Computed values

## amorphous In-Ga-O with In:Ga = 2:1, In atom (bonded to 5 O; to 4 O without the defect; 3.59 Å from the defect) at an O vacancy holding two H (charge +2; as one H on metal and a hydroxyl; the missing O was bonded to 1 In and 2 Ga; nearest metals Ga at 1.8 Å, Ga at 2.0 Å, In at 2.6 Å, In at 3.3 Å and In at 3.3 Å)
HSE06 on r2SCAN geometries results
remark: such values missed their lab check, which had only other elements; a learned potential made the glass; includes a lasting rearrangement of the glass; the sign means little, as η is near 1
QCC C_Q for In-115: -260 MHz

## SiHCl₃ on Co/Si-terminated CoSi(100) with 3.4 preadsorbed CO per nm², 1.17 nm² surface supercell
rev-vdW-DF2 results
remark: an adsorbed state may be short-lived
total net Bader charge summed over the adsorbate atoms: -0.17 e
ΔΦ (after minus before adsorption): 0.27 eV
maximum harmonic vibrational wavenumber of the adsorbate: 1926 cm-1

## amorphous Ga-Zn-O with Ga:Zn = 5:1, O atom (bonded to 3 Ga at 1.80 to 2.07 Å), defect-free, melt-quenched sample 5
r2SCAN with semicore states results
remark: such values missed their lab check; a learned potential made the glass
¹⁷O quadrupole coupling constant (C_Q): 4.83 MHz

## hydroxylated α-Al₂O₃(0001) with a bridging OH density of 15.3 nm⁻², band of the twist of CH2 bonded to two C (mixed with the wag of CH2 bonded to two C; C-C stretch of CH2 bonded to two C; the higher in wavenumber of 2 such; 2 modes per cell) at the reacting site after the step Ru(chd)(CO)3 → Ru(chd)(CO)2* + CO (chd = 1,3-cyclohexadiene), 1.4 nm² supercell
rev-vdW-DF2 results
remark: not checked against measurements; the product may have lower forms
IR band intensity per simulation cell (electric field along the surface normal): 1.4 km/mol

## phosphosilicate glass with one P to eight Si (modelled as Si32P4O74), one Ar atom, at one cell's bottleneck, in a ring of 9 Si, 1 P and 10 O atoms, centred 1.56 Å from the nearest atom of the undisturbed glass, closest contact Ar to O 2.63 Å
r2SCAN+rVV10 results
remark: the glass is a bond-switching model
hop length: 3.8 Å
maximum net displacement of a glass atom in the jump over the barrier: 1.6 Å
migration energy E_m for that individual jump from its shallower side, computed with coarser settings: 0.70 eV
energy barrier for that single jump from its lower-energy side at coarser settings: 1.23 eV

## gas-phase dissociative ionization e⁻ + ScEt2(NH2) → ScEt(NH2) + C2H5⁺ + 2 e⁻
PBE0-D3(BJ)//ωB97X-D3(BJ) results
remark: not checked against measurements
thermochemical onset at 0 K: 10.90 eV

## gas-phase ligand-exchange reaction Ni(CH₂CHCH₂)₂ + SiCl(CH₃)₃ → Ni(CH₂CHCH₂)Cl + Si(CH₂CHCH₂)(CH₃)₃
transition-state theory with Eckart tunneling on ωB97M-V//ωB97X-D3(BJ) results
remark: not checked against measurements
log10 rate constant (cm3 molecule-1 s-1, 100 °C, high-P limit): -31.3
log10 rate constant (cm3 molecule-1 s-1, 200 °C, high-P limit): -27.9
log10 rate constant (cm3 molecule-1 s-1, 300 °C, high-P limit): -25.7
log10 rate constant (cm3 molecule-1 s-1, 400 °C, high-P limit): -24.1

## Si, defect pair of chromium in an interstitial position and a substitutional gallium impurity (Crᵢ–Ga_Si), charge +1, spin 2, about Cs symmetry, nucleus: Si with 4 Si at 2.33 to 2.36 Å, 4.85 Å from the atom with the most spin, mean of 2 alike
DD-PBE0 on HSE06 geometries results
Voronoi spin population of the atom: 0.015 electrons

## α-cristobalite SiO2(101) with 4.9 single silanols per nm², gain peak (mostly the symmetric C-H stretch of CH2 bonded to two C) in the infrared difference spectrum (after less before, reacting groups only, field normal to the surface, 20 cm-1 line width) of the step Ru(chd)(CO)3 → Ru(chd)(CO)2* + CO (chd = 1,3-cyclohexadiene), 1.6 nm² cell
r2SCAN+rVV10 results
remark: not checked against measurements; the product may have lower forms
per-cell gain in infrared absorption intensity, given as that of one equally tall line: 35 km/mol

## SiH₄(ads) → SiH₃(ads) + H(ads) on TaSi₂(101̄2) (Si termination, Br precoverage 7.9 nm⁻²), 1.53 nm² surface supercell
optB88-vdW//rev-vdW-DF2 results
remark: the same calculation in rev-vdW-DF2 missed its lab check on clean surfaces' barriers; the layer has a lower arrangement that the search missed; the surface itself rearranges; the layer rearranges into a higher form than its reference, and a lower one may exist; may include a further rebuilding of the surface; getting through the layer probably has a higher barrier; it binds differently on the clean surface
transition-state energy relative to that on the clean surface, both referenced to the gas phase: 1.88 eV

## InGaZnO₄:Sb (R3m) at a doping concentration of 4.9×10²⁰ cm⁻³ (4% of In replaced), crystalline, Ga and Zn in distinct layers, ordered neutral dopants, lattice constants fixed at pristine r2SCAN values, SOC neglected
TASK on r2SCAN geometries results
remark: not checked against measurements
folding-corrected conduction band slope dE/dk relative to the undoped band's, at the energy one electron per dopant would fill up to: 0.98
conduction-band unfolding weight at the nominal Fermi energy for one electron per impurity: 88 %
Sb character of the conduction band at the Fermi level corresponding to one electron per dopant: 2.0 %
site-projected conduction-band weight (replaced atom, before doping, at the level reached with one electron per dopant): 1.1 %

## baddeleyite-type HfO₂, defect pair of an oxygen vacancy defect and lanthanum replacing hafnium (VO–LaHf), global-minimum configuration found for each charge state
DFT (r2SCAN) results
remark: not checked against measurements
ΔV_rel (q = +1, E_F = E_V): 7.4 Å3
relaxation volume in charge state +1 with the Fermi level at the conduction band minimum: 8.3 Å3
gradient of formation energy against tensile biaxial strain, (001) plane, charge +1, p-type limit (E_F at VBM): -132 meV/%
strain sensitivity of the charged-state formation energy at the VBM, q = +1, uniaxial tensile stress along [100], signed per unit tensile strain: 2 meV/%

## clean Pt(111) surface, O atom (bonded to C, and to Pt of the surface) of intact adsorbed acetic acid, θ = 0.94 nm⁻²
RPBE ΔSCF on r2SCAN+rVV10 geometries results
binding energy of the O 1s photoemission line (zero at the Fermi level, calibrated using one measured line): 531.78 eV

## InGaZnO4 [P2/m], Li on Zn's site next to N on O's site, with its cations ordered, on the O site with 2 Ga + 2 Zn neighbours at a mean 2.03 Å, net spin 2 μB at charge +2 and 1 μB at charge +1, in a metastable form at charge +1
hybrid DFT (HSE06) results
remark: one charge is never the lowest (negative U); from an extrapolated curve; such barriers missed their lab check, and real ones can be far lower
electron capture barrier E_b (classical, CCD, initial charge state q = +2): 0.02 eV

## bixbyite In₂O₃ [Ia3̄], beryllium replacing indium (BeIn), charge +1, spin 1, on the In site with 6 O at a mean 2.19 Å, about C1 symmetry, nucleus: In with 6 O at 2.11 to 2.25 Å, 2.25 Å from the atom with the most spin
hybrid DFT (HSE06) results
remark: a lower, rearranged state exists
¹¹⁵In nuclear quadrupole coupling constant: 161 MHz
asymmetry of the EFG tensor: 0.36
Voronoi spin population of the atom: -0.005 electrons
s-orbital spin population in the atom's PAW sphere: -0.003 electrons
l = 1 component of the spin population in the atom's PAW sphere: -0.005 electrons
d-projected spin magnetization within the atom's PAW sphere: -0.001 electrons

## HfZrO4 [Pc], Si on Hf's site next to a vacancy of O, on the O site with 2 Hf + 1 Zr neighbours at a mean 2.11 Å, net spin 0 μB at charge 0 and 1 μB at charge -1, in a metastable form at charge -1
DD-r2SCAN + one-dimensional multiphonon theory with HSE06 coupling results
remark: it has rearranged away from the named sites; such values missed their lab check badly, and real capture can be far faster
electron-capture cross section of the 0 charge state at 300 K, direct multiphonon process: 1.1e-14 cm²

## one Ne atom on free-standing graphene with a trivacancy
HSE06-D3(BJ) on r2SCAN+rVV10 geometries results
remark: r2SCAN+rVV10 missed its lab check on the few such cases measured; partly strain, at r2SCAN+rVV10's lattice constant
transition-state energy E_TS for crossing the membrane, relative to the free gas: 2.85 eV

## amorphous multicomponent oxide with In, Ga and Zn cations in a mole ratio of 1:4:1, O atom (bonded to 2 Ga and 1 Zn; 3.36 Å from the defect) at interstitial H (charge -1; as H on metal; nearest metals In at 1.8 Å, In at 3.0 Å, Ga at 3.1 Å, Ga at 3.2 Å and Ga at 3.2 Å)
DFT (r2SCAN) results
remark: such values missed their lab check; a learned potential made the glass; usually not the lowest form at this charge; includes a lasting rearrangement of the glass
¹⁷O quadrupole coupling constant (C_Q): 2.18 MHz
asymmetry η_Q of the quadrupole coupling tensor: 0.27

## amorphous multicomponent oxide with In, Ga and Zn cations in a mole ratio of 1:3:6, Ga atom (bonded to 4 O; 3.52 Å from the defect) at interstitial H (charge +1; as a hydroxyl; nearest metals Ga at 2.5 Å, Zn at 2.6 Å, In at 3.0 Å, Zn at 3.0 Å and Zn at 3.1 Å)
LAK on r2SCAN geometries results
remark: such values missed their lab check; a learned potential made the glass
⁷¹Ga NMR quadrupolar coupling parameter C_Q: -13.8 MHz

## HfSiO4 [I41/amd], Sn on Hf's site, net spin 1 μB at charge -1 and 0 μB at charge -2
DD-r2SCAN results
remark: one charge is never the lowest (negative U)
(−/2−) charge transition level above the VBM: 5.92 eV
(−/2−) charge transition level below the CBM: 2.67 eV

## N vacancy near the interface of Si₃N₄ on the polar faces of GaN, interface 1 between GaN (Ga face, (0001)) and amorphous Si₃N₄, 5.1 Å into the Si₃N₄
hybrid DFT (HSE06) results
remark: one site in one model; the glass itself may hold the carrier; includes a wider rearrangement of the stack; its rebonding leaves an atom further out short of a bond; this method missed its lab check
thermodynamic charge transition level ε(+3/+1) referenced to the GaN valence band maximum: 0.99 eV

## β-Si₃N₄, magnesium replacing silicon (MgSi), charge state 0, 2 unpaired spins
HSE06 (partly with r2SCAN force constants) + T-matrix results
remark: not checked against measurements; leaves out scattering by the defect's spin or reorientation; this method makes the pure crystal's conductivity far too high; the force constants are rough
lowest phonon scattering resonance frequency (sharp or broad) from phase-shift analysis: 5.3 THz

## clean TiN(100), Si atom (in H6NSi2; bonded to 3 H and N; one of 2 alike) of the adsorbed product of the step SiH3(NSi2H6) → SiH3* + NSi2H6*, θ = 0.86 nm⁻²
r2SCAN on r2SCAN+rVV10 geometries results
remark: the program warned about the relaxation's electronic state; the product may have lower forms
atoms-in-molecules (AIM) charge on Si in the ground state: 2.74 e
atoms-in-molecules (AIM) charge on Si with the core vacancy present and its charge counted: 1.98 e
screening electrons gained by the adsorbate with the core hole (Bader count, which overstates charge transfer): 0.54

## bilayer of PtSSe (S-Pt-Se from the bottom) on PtSSe (Se-Pt-S from the bottom) in AcB BcA stacking, bottom-up stacking notation, uppercase anions
HSE06-D3(BJ) on r2SCAN+rVV10 geometries results
remark: not checked against measurements; sensitive to the layer spacing, which this method didn't relax
energy relative to AcB CaB stacking: 196.16 meV per unit cell

## O interstitial in amorphous Ga₂O₃, site where it relaxes to a peroxide ion at charge 0, O bonded to Ga (2.14, 2.16 Å) and its partner O to Ga (1.84 Å)
HSE06 (relaxed in HSE06) results
remark: a learned potential made the glass; not checked against measurements, and a related check on crystals missed; one site in one model; a lower form of another sort isn't counted
effective U parameter (correlation energy): -1.18 eV

## amorphous In-Ga-Zn oxide (In:Ga:Zn = 10:1:1), In atom (bonded to 6 O at 2.11 to 2.26 Å), defect-free, quenched sample 5
LAK on r2SCAN geometries results
remark: such values missed their lab check, which had only other elements; a learned potential made the glass
QCC C_Q for In-115: -151 MHz

## the reaction N(CH3)2* → CH3NCH2* + H* on Si-terminated NbSi2(10-12) precovered with 5.9 C per nm², 1.53 nm² cell
rev-vdW-DF2 results
remark: this method missed its lab check on clean surfaces' barriers; the surface itself rearranges; the layer rearranges into a lower form than its reference; the layer has a lower arrangement that the search missed; counts from the reactant's rearranged layer; the top may be too high, as its layer is in a higher form than the reactant's; the search may have missed a lower arrangement of the layer; the layer is metastable; a lower path, on which other bonds change too, may exist; the barrier may be too low, as DFT didn't follow the whole path
E_a from the adsorbed reactant: 1.37 eV

## reaction Al(N(CH3)2)I* → Al(N(CH3)2)* + I* on Al/Cu-terminated η2-CuAl(001) (axes b < c < a)
r2SCAN+rVV10//rev-vdW-DF2 results
remark: this method puts whole depositions too far uphill
reaction energy at infinite separation of the adsorbed species: 0.18 eV

## amorphous Ga-Zn-O with Ga:Zn = 1:1, O atom (bonded to 2 Ga and 1 Zn; 3.18 Å from the defect) at interstitial H (charge +1; as a hydroxyl; nearest metals Ga at 2.4 Å, Zn at 2.5 Å, Ga at 2.6 Å, Zn at 3.1 Å and Zn at 3.1 Å)
HSE06 on r2SCAN geometries results
remark: such values missed their lab check; a learned potential made the glass; includes a lasting rearrangement of the glass
¹⁷O quadrupole coupling constant (C_Q): 5.76 MHz

## reaction Rh(EtCp)(chd)* + O* → Rh(chd)* + cyclo[C(CH2CH3)(O)CHCHCHCH]* on Rh(111) precovered with 7.6 O per nm², 1.57 nm² cell, chd: 1,3-cyclohexadiene
harmonic transition-state theory on rev-vdW-DF2 results
remark: this method missed its lab check on clean surfaces' barriers; the layer rearranges into a lower form than its reference; includes a transfer of charge that depends on the cell, and is probably overstated; the layer has a lower arrangement that the search missed; the layer rearranges into a higher form than its reference, and a lower one may exist; the search may have missed a lower arrangement of the layer; the path may rise further; only an estimate, as no saddle converged; may be too fast, as any rise to the separated fragments isn't counted
log10 of the forward reaction rate per site in s⁻¹ at unit coverages and 200 °C: -6.7
log10 of the forward reaction rate per site in s⁻¹ at unit coverages and 300 °C: -3.4
log10 of the forward reaction rate per site in s⁻¹ at unit coverages and 400 °C: -1.1

## rhombohedral Sb₂Te₃ [R3̄m], tetradymite structure, stretched along [101̄0] under uniaxial stress
r2SCAN+rVV10 results
remark: not checked against measurements; approximate; only a few wavevectors were tested
ideal strength (true stress, limited by phonon instability): 2.86 GPa
critical engineering tensile strain ε_c for the first lattice instability: 5.5 %

## the gas-phase dissociative electron attachment e⁻ + Sb(SiMe3)Cl2 → SbCl2 + SiMe3⁻
PBE0-D3(BJ)//ωB97X-D3(BJ) results
remark: not checked against measurements
thermochemical onset at 0 K: 1.81 eV